Hf5Ti2C7 [P-1] by r2SCAN meta-GGA -> electronic DOS in a window of about ±0.4 eV centered on the Fermi energy 0.133 states/eV per atom
lanthanum platinum aluminum silicide (La2PtAl6Si4) [R-3m, rhombohedral], Sn_Si center (site 1 of 2), 1 in 16 by r2SCAN meta-GGA -> electronic DOS in a window of about ±0.4 eV centered on the Fermi energy 0.266 states/eV per atom
gold indium oxide (AuInO2) [R-3m, rhombohedral] by DFT (PBEsol) -> electronic DOS in a window of about ±0.4 eV centered on the Fermi energy 0.155 states/eV per atom
titanium tungsten aluminum carbide (Ti3WAl2C2) [P3m1, trigonal], neutral Al_C center (next to 6 Ti), 32-atom cell by HSE06 hybrid DFT -> electronic DOS in a window of about ±0.4 eV centered on the Fermi energy 0.332 states/eV per atom
AlW4 intermetallic [I4/m, tetragonal] by DFT (PBEsol) -> electronic DOS in a window of about ±0.4 eV centered on the Fermi energy 0.489 states/eV per atom
tantalum niobium vanadium nitride (Ta2Nb2VN5) [P-6m2, hexagonal], neutral vanadium antisite on the Ta site, 40-atom cell by HSE06 hybrid DFT -> electronic DOS in a window of about ±0.4 eV centered on the Fermi energy 0.047 states/eV per atom
Ca4Ga2Al intermetallic [R-3m, rhombohedral], neutral Ga_i center, 28-atom cell by SCAN+rVV10 -> electronic DOS in a window of about ±0.4 eV centered on the Fermi energy 0.573 states/eV per atom
niobium tungsten silicide (NbW3Si8) [P4/mmm, tetragonal], neutral V_W center (site 2 of 2), 48-atom cell by DFT-LDA -> electronic DOS in a window of about ±0.4 eV centered on the Fermi energy 0.238 states/eV per atom